First-principles data

* monoclinic Ga8PAs7 (Cm): DFT-r2SCAN E_f -0.46 eV per atom
* Ir2PdNiSi4 (Pm): DFT-r2SCAN (remark: doubtful: it includes the strain energy of another functional's geometry) E_f -0.62 eV per atom
* Hg3Zn3Se5Te (P3m1): DFT-r2SCAN E_f -0.47 eV per atom
* tetragonal Pb2SSe (P4/nmm): DFT-r2SCAN E_f -0.67 eV per atom